| Compound | Symmetry | Case | Theory | Result |
|---|---|---|---|---|
| tetragonal CoCu8 | No. 139 | at the lattice parameters of Cu8Al | DFT (r2SCAN) | average nearest-neighbor distance 2.547 Å; ⟨d⟩ from the Co site to its 12 NNs 2.550 Å |
| VW3N4 | Amm2 | on the lattice of TaW3N4 | DFT-PBEsol | average nearest-neighbor distance 2.175 Å; ⟨d⟩ from the V site to its 6 NNs 2.181 Å |
| rhombohedral HfIn2CdO6 | No. 146 | at the lattice parameters of CdIn2GeO6 | DFT (r2SCAN) | average nearest-neighbor distance 2.054 Å; ⟨d⟩ from the Hf site to its 6 NNs 2.070 Å |
| tetragonal TaScSr2O6 | No. 123 | at the lattice parameters of Ba2ScTaO6 | hybrid DFT (HSE06) | average nearest-neighbor distance 2.182 Å; ⟨d⟩ from the Sr site to its 12 NNs 2.913 Å |
| tetragonal NbBaNO2 | No. 99 | at the lattice parameters of SrNbNO2 | hybrid DFT (HSE06) | average nearest-neighbor distance 2.062 Å; ⟨d⟩ from the Ba site to its 8 NNs 2.781 Å |
| hexagonal NiPdP | No. 189 | at the lattice parameters of PdNiAs | DFT (r2SCAN) | average nearest-neighbor distance 2.344 Å; ⟨d⟩ from the P site to its 9 NNs 2.521 Å |
| TiAl3-type Pd3In | I4/mmm | +2.25% uniaxial strain along [110], other dimensions held | DFT (r2SCAN) | average nearest-neighbor distance 2.808 Å; shortest In nearest-neighbour distance 2.808 Å; first-shell In bond distance (max.) 2.981 Å |
| TaAg2In | P4mm | on the lattice of ZrAg2In | DFT (r2SCAN) | average nearest-neighbor distance 2.931 Å; ⟨d⟩ from the Ta site to its 12 NNs 3.052 Å |
| rhombohedral ordered Zn0.5Mg0.5Se0.25Te0.75 | No. 160 | +2% strain along [11-20], no Poisson relaxation | hybrid DFT (HSE06) | average nearest-neighbor distance 2.642 Å; shortest Se nearest-neighbour distance 2.486 Å; first-shell Se bond distance (max.) 2.653 Å |
| cubic Ti4N | No. 221 | at the lattice parameters of Zr4N | DFT (r2SCAN) | average nearest-neighbor distance 2.469 Å; mean first-shell distance at the Ti site 2.909 Å |
| orthorhombic ordered YP0.25Sb0.75 | No. 65 | at the lattice parameters of Sc4PSb3 | DFT (r2SCAN) | average nearest-neighbor distance 2.827 Å; ⟨d⟩ from the Y site to its 6 NNs 2.877 Å |
| orthorhombic LaCaSi2 | No. 63 | at the lattice parameters of BaLaSi2 | DFT (r2SCAN) | average nearest-neighbor distance 2.838 Å; ⟨d⟩ from the Ca site to its 6 NNs 3.405 Å |
| tetragonal LuBaTe2 | No. 123 | at the lattice parameters of BaLaTe2 | DFT (r2SCAN) | average nearest-neighbor distance 3.371 Å; ⟨d⟩ from the Lu site to its 6 NNs 3.372 Å |
| ZrNb3C2N2 | P3m1 | on the lattice of TaNb3C2N2 | DFT (r2SCAN) | average nearest-neighbor distance 2.218 Å; ⟨d⟩ from the Zr site to its 6 NNs 2.300 Å |
| rhombohedral SnCaTe2 | No. 166 | at the lattice parameters of SrSnTe2 | DFT (r2SCAN) | average nearest-neighbor distance 3.286 Å; ⟨d⟩ from the Ca site to its 6 NNs 3.284 Å |
| GeTiO4 | C2221 | on the lattice of GeSiO4 | hybrid DFT (HSE06) | average nearest-neighbor distance 1.746 Å; ⟨d⟩ from the Ti site to its 4 NNs 1.797 Å |
| hexagonal HfSi2 | No. 181 | at the lattice parameters of TaSi2 | DFT (r2SCAN) | average nearest-neighbor distance 2.567 Å; ⟨d⟩ from the Hf site to its 10 NNs 2.697 Å |
| trigonal ZnAgLaAs2 | No. 156 | at the lattice parameters of LaAgZnP2 | DFT (r2SCAN) | average nearest-neighbor distance 2.632 Å; ⟨d⟩ from the As site to its 4 NNs 2.568 Å |
| rhombohedral MoGeO2 | No. 166 | -3% strain along [11-20], no Poisson relaxation | DFT (r2SCAN) | average nearest-neighbor distance 2.097 Å; shortest O nearest-neighbour distance 2.096 Å; first-shell O bond distance (max.) 2.099 Å |
| tetragonal ZnAuTi2 | No. 139 | at the lattice parameters of Ti2PdZn | DFT-PBEsol | average nearest-neighbor distance 2.711 Å; ⟨d⟩ from the Au site to its 12 NNs 2.760 Å |
| tetragonal Al2InNP2 | No. 119 | -4.5% strain along [001], no Poisson relaxation | DFT (r2SCAN) | average nearest-neighbor distance 2.176 Å; shortest P nearest-neighbour distance 2.298 Å; first-shell P bond distance (max.) 2.449 Å |
| trigonal Ga3Cu2 | No. 164 | at the lattice parameters of Cu2Al3 | DFT (r2SCAN) | average nearest-neighbor distance 2.453 Å; mean first-shell distance at the Ga site 2.670 Å |
| ZrMo2NbN4 | P4/mmm | on the lattice of ZrTi2NbN4 | DFT (r2SCAN) | average nearest-neighbor distance 2.169 Å; ⟨d⟩ from the Mo site to its 6 NNs 2.194 Å |
| cubic Cr2V | No. 227 | at the lattice parameters of NbCr2 | DFT-PBEsol | average nearest-neighbor distance 2.569 Å; ⟨d⟩ from the V site to its 16 NNs 2.880 Å |
| SrVNO2 | Ima2 | on the lattice of SrTaNO2 | DFT (r2SCAN) | average nearest-neighbor distance 2.019 Å; ⟨d⟩ from the V site to its 6 NNs 2.030 Å |
| hexagonal TaHfCSb | No. 186 | at the lattice parameters of HfZrCSb | DFT (r2SCAN) | average nearest-neighbor distance 2.449 Å; ⟨d⟩ from the Ta site to its 3 NNs 2.266 Å |
| tetragonal Ru7Ag | No. 123 | at the lattice parameters of AgCu7 | DFT (r2SCAN) | average nearest-neighbor distance 2.525 Å; ⟨d⟩ from the Ru site to its 12 NNs 2.579 Å |
| monoclinic VGaO4 | No. 13 | at the lattice parameters of InVO4 | DFT-PBEsol | average nearest-neighbor distance 1.841 Å; ⟨d⟩ from the Ga site to its 6 NNs 2.128 Å |
| rhombohedral ordered Cd0.5Zn0.5Se0.5Te0.5 | No. 160 | +1.6% equibiaxial strain in (10-10), other strain components zero | DFT (r2SCAN) | average nearest-neighbor distance 2.575 Å; shortest Se nearest-neighbour distance 2.474 Å; first-shell Se bond distance (max.) 2.690 Å |
| Ti2Ni3 | C2/m | on the lattice of Ti2Au3 | DFT (r2SCAN) | average nearest-neighbor distance 2.469 Å; ⟨d⟩ from the Ni site to its 12 NNs 2.949 Å |
| BaPtZnIn | R3m | +1.5% uniaxial strain along [0001], other dimensions held | DFT (r2SCAN) | average nearest-neighbor distance 2.891 Å; shortest Pt nearest-neighbour distance 2.602 Å; first-shell Pt bond distance (max.) 2.829 Å |
| orthorhombic W3Ta2Hf | No. 35 | at the lattice parameters of TiTa2W3 | DFT (r2SCAN) | average nearest-neighbor distance 2.726 Å; ⟨d⟩ from the Hf site to its 14 NNs 3.030 Å |